amorphous HfO2 with 6.7 OH/nm², reaction HfCl4 → HfCl3* + Cl* at a full inhibitor layer of benzoic acid (bound by PhCOOH + OH* → C7H5O2* + H2O; 5.0 per nm²), less one molecule per cell,, 1.19 nm² periodic slab model
functional: r2SCAN+rVV10
remark: one patch of a glass that a learned potential made
Hf–O distance between the reacting atoms in the transition state: 2.43 Å
shorter reacting Cl-Hf distance at the transition state: 2.51 Å
larger reactive Cl-Hf separation at the transition state: 3.19 Å